At the DFT-PBEsol level, Ru54W36N10 in amorphous form (amorphized by a melt-quench cycle) (remark: not fully relaxed; a learned potential made the glass) shows a minimum N–N pair distance r_min of 2.48 angstrom, a minimum N–W interatomic distance of 1.93 angstrom, a minimum N–Ru interatomic distance of 1.94 angstrom, a minimum W–W pair distance r_min of 2.51 angstrom, a minimum W–Ru interatomic distance of 2.37 angstrom and a minimum Ru–Ru pair distance r_min of 2.30 angstrom.